Computed values

Crystal; Symmetry; Case; Method; Remark; Result
Nb3C; Pmmn; Si interstitial defect; DFT (r2SCAN); -; net spin moment change of the simulation cell after inserting one silicon atom 0.00 μB
FeIn8Ga7Sb16; I-42m; -; r²SCAN+rVV10; -; "mass per unit volume 5.64 g/cm^3; energy above the convex hull of competing phases 55 meV per atom; cohesive energy 3.01 eV per atom; density of states at the Fermi level 0.00 per eV per atom"
Sr2MgTeO6(110); C2/m; -; HSE06, as a correction to r²SCAN; about 2.2 eV more on a face of like energy; "depth of the HSE06 conduction band minimum below the vacuum level 0.72 eV; ionisation potential at the HSE06 level 5.45 eV"
Nb4Fe2N(111); Fd-3m; -; DFT (r2SCAN); -; surface energy per unit area 2.48 J/m^2
Al4V2O9; P-3c1; -; r²SCANh; -; ΔHf -3.14 eV per atom
ErNi2Al3; P6/mmm; Cl interstitial defect; DFT (r2SCAN); 4f moments left out; net spin moment change of the simulation cell after inserting one chlorine atom 0.00 μB
LaYO2(O2); Cm; start: r²SCAN; G₀W₀@r²SCAN; -; "smallest vertical quasi-particle gap at the G₀W₀ level with an r²SCAN reference 6.26 eV; direct QP gap minus fundamental QP gap (G_0W_0 from r2SCAN) 0.19 eV"
ScTaN2; P6_3/mmc; B interstitial defect; DFT (r2SCAN); -; "binding energy of a single interstitial B atom -6.05 eV; ΔV on adding one B atom 13.6 Å^3; net spin moment change of the simulation cell after inserting one boron atom 0.00 μB"